Calculated properties

1. hexagonal WC (P-6m2), +6.75% shear strain between [0001] and [11-20]: HSE06 N(E) within ~0.2 eV of EF 0.100 states/eV per atom, E_strain 49.80 meV per atom, σ_shear 22.79 GPa
2. AuZn₅ intermetallic (P6̄2m), P = 5 GPa: r2SCAN N(E) within ~0.2 eV of EF 0.152 states/eV per atom